crystal, case, functional, remark, E_rel of the parent crystal (reference: bulk monoclinic P21/c) [meV per cation]
isolated slab with 8 metal-atom layers built from bulk P42/nmc HfO₂ in the (110) orientation, "Miller indices referred to a 3.6 × 3.6 × 5.2 Å cell, clean surface", LDA on r2SCAN+rVV10 geometries, not checked against measurements, 114.6
a free-standing (112) film of 8 cation layers cut from tetragonal (P42/nmc) Hf0.5Zr0.5O2, "indexed on a 3.6 × 3.6 × 5.2 Å cell, Hf and Zr in alternate planes, with 5 H2O taken up on each face per 37 Å² cell", r2SCAN on r2SCAN+rVV10 geometries, not checked against measurements, 114.1
"substrate-free ZrO₂ film 5 cation layers thick, cut parallel to the (111) plane of the non-polar Pbcn crystal", "indexed using lattice constants 5.0 × 5.6 × 5.2 Å, uncoated, variable-cell relaxation in plane, as-cut area basis", one-shot HSE06 on r2SCAN+rVV10 orbitals and geometries, not checked against measurements, 108.6